r2SCAN+D3(BJ)+SOC gives a sheet of ZnBi2F12 (P-1) (2 layers) an ionization energy of 10.89 eV. HSE06 gives substitutional Re on the Mo site (Re_Mo) in TiMoSi (No. 62) (1 in 8) a DOS near EF (about ±0.4 eV) of 0.384 states/eV per atom. PBEsol gives the (110) surface of Ru2AgCu3 (Amm2) (4.4 Å film) an electron work function of 4.92 eV. SevenNet-l3i5 (machine-learned potential) gives TaNbGe (No. 62) a polycrystalline shear modulus in the Voigt-Reuss-Hill approximation of 59.88 GPa, an aggregate Young's modulus Y (VRH) of 162.5 GPa, a Hill-averaged Poisson ratio of 0.357, a longitudinal wave velocity of the polycrystalline aggregate of 4.933 km s⁻¹, a polycrystalline shear wave velocity of 2.329 km s⁻¹ and a Debye characteristic temperature from elastic data of 301.3 K. r2SCAN+rVV10 gives substitutional Re on the Nb site (Re_Nb) (6-fold site) in hexagonal perovskite Ba5Nb4O15 (1 in 4) a ΔE_sub of 5.01 eV. HSE06 predicts that the (001) facet of Sr2SiO4 (No. 70) (16.1 Å film) has an ionization energy of 6.78 eV. PET-OMat-S (machine-learned potential) gives Mo2P3 (No. 12) a heat of formation of -0.51 eV atom⁻¹. EV93 predicts that the (010) surface of Sc2S2Te (Immm) (12.6 Å film) has a calculated direct band gap of 1.491 eV. PBEsol gives a neutral vacancy on the Mg sublattice (V_Mg) in BaMgCu (No. 129) (24-atom cell) a DOS near EF (about ±0.4 eV) of 0.719 states/eV per atom. PBEsol predicts that the (11-20) surface of CoPtNi3 (R3m) (7.7 Å film) has an average nearest-neighbor distance of 2.383 Å, a film thickness measured between the outermost atomic centers of 6.754 Å and a separation of the closest pair of atoms of 2.295 Å. PET-OMat-S (machine-learned potential) predicts that WRu2Al (No. 123) has a polycrystalline shear modulus in the Voigt-Reuss-Hill approximation of 116.4 GPa, an aggregate Young's modulus Y (VRH) of 302.3 GPa, an elastic modulus C11 of 356.1 GPa, an elastic modulus C12 of 215.3 GPa, an elastic modulus C13 of 188.2 GPa and an elastic modulus C33 of 358.1 GPa. MS-B86bl gives a neutral vacancy on the Si sublattice (V_Si) (site 1 of 2) in Ti2Si3 (No. 69) (30-atom cell) a DOS near EF (about ±0.4 eV) of 0.486 states/eV per atom.